DFT results

Task: estimate the GGA-PBEsol result for MnRhPtNi in Pmmm.
Answer: mean atomic volume 12.9 Å³/atom

Q: What does r²SCAN give for TiW$_{2}$Al$_{6}$ in C222 (pressurized to 3 GPa)?
A: The mean atomic volume is 15.3 Å³/atom.

Task: estimate the MACE-MPA-0 (machine-learned potential) result for V$_{4}$Ni in Fmmm (pressurized to 12 GPa).
Answer: mean atomic volume 12.2 Å³/atom

Q: What does GGA-PBEsol give for La$_{6}$FeCoSn$_{2}$ in I4mm?
A: The mean atomic volume is 27.9 Å³/atom.

Task: estimate the r²SCAN result for Pt$_{2}$CoRu$_{5}$Al$_{8}$ in I4/mmm.
Answer: mean atomic volume 13.3 Å³/atom

Q: What does r²SCAN give for Sc6AsN5 in P31m (+1% biaxial strain in the (0001) plane)?
A: The mean atomic volume is 15.8 Å³/atom.

Task: estimate the GGA-PBEsol result for CaZrTi2O7 in C2.
Answer: mean atomic volume 13.9 Å³/atom

Task: estimate the WC result for PdPb in Cmcm.
Answer: mean atomic volume 21.6 Å³/atom